Simulation summary

ML NbOCl₂ (structure type: NbOI₂) (at -2% strain along the halogen-bridged axis with the other axis held, relaxed from a polar start) was studied in DFT-PBEsol (remark: not checked against measurements), where its lattice constant along the metal-oxygen chain axis equals 3.868 Å, its lattice constant along the halogen-bridged axis equals 6.517 Å, its thickness between its outer atomic planes equals 3.88 Å, its metal dimerization (long minus short metal-metal distance across the halogen bridges) equals 0.727 Å, its in-plane 2D polarization equals 151 pC/m and its effective charge of a metal atom over its polar displacement equals 10.1 e.